Calculated properties

[r²SCAN] Ru2Al3 (No. 139), Pt dissolved, rich limits from the elemental reference phases or the onset of spontaneous vacancy formation, neglecting secondary compound phases (remark: this method missed its lab check; this route is in doubt): equilibrium activation energy for diffusion by the Ru vacancy mechanism, relative to its most stable site (Ru-rich limit) = 5.85 eV, equilibrium activation energy for diffusion by the Al vacancy mechanism, relative to its most stable site (Ru-rich limit) = 3.98 eV, equilibrium activation energy for diffusion by the Ru vacancy mechanism, relative to its most stable site (Al-rich limit) = 3.94 eV, equilibrium activation energy for diffusion by the Al vacancy mechanism, relative to its most stable site (Al-rich limit) = 8.45 eV
[PBEsol on r²SCAN geometries] RuTi (No. 221), Re dissolved, rich limits from the elemental reference phases or the onset of spontaneous vacancy formation, neglecting secondary compound phases (remark: the same calculation in r2SCAN missed its lab check): equilibrium activation energy for diffusion by the Ru vacancy mechanism, relative to its most stable site (Ru-rich limit) = 7.17 eV, equilibrium activation energy for diffusion by the Ru vacancy mechanism, relative to its most stable site (Ti-rich limit) = 5.66 eV